Calculated properties

* CdHg3S6Zn2 [P3m1, trigonal], neutral S on the Hg site (site 3 of 3), 36-atom cell, μ_i = μ_i(pure element): SOGGA (remark: doubtful: it includes the strain energy of another functional's geometry) formation energy E_f 2.10 eV
* Fe2LaSi, slab model of the (11-20) surface, thickness t ≈ 8 Å (ordered-cell indices), Os substitution at the outermost Fe sites: MS1 work function Φ 3.64 eV